sodium lithium uranium sulfide (NaLi2US4) [I-4m2] by r2SCAN shifted to the HSE06 gap → calculated absorption threshold measured from the band-gap energy 0.27 eV, energy at which direct absorption first reaches 10 per micrometre 2.89 eV, direct absorption coefficient at 589 nm 0.00 per μm, ideal solar cell efficiency for a 0.5 μm thick absorber with direct absorption only 11.4 %
Na3AgU2Te6 [C2/m] by r2SCAN+rVV10 shifted to the HSE06 gap → calculated absorption threshold measured from the band-gap energy 0.05 eV, energy at which direct absorption first reaches 10 per micrometre 1.49 eV, direct absorption coefficient at 589 nm 13 per μm, ideal solar cell efficiency for a 0.5 μm thick absorber with direct absorption only 30.9 %
Bi2TeSeBr2 [P3m1] by r2SCAN shifted to the HSE06 gap + spin-orbit coupling → calculated absorption threshold measured from the band-gap energy 0.02 eV, energy at which direct absorption first reaches 10 per micrometre 1.63 eV, direct absorption coefficient at 589 nm 17 per μm, ideal solar cell efficiency for a 0.5 μm thick absorber with direct absorption only 20.7 %
cesium iron oxide (Cs4FeO3) [P-1] by r2SCAN+U+rVV10 shifted to the HSE06 gap → calculated absorption threshold measured from the band-gap energy 0.23 eV, energy at which direct absorption first reaches 10 per micrometre 3.29 eV, direct absorption coefficient at 589 nm 0.00 per μm, ideal solar cell efficiency for a 0.5 μm thick absorber with direct absorption only 8.0 %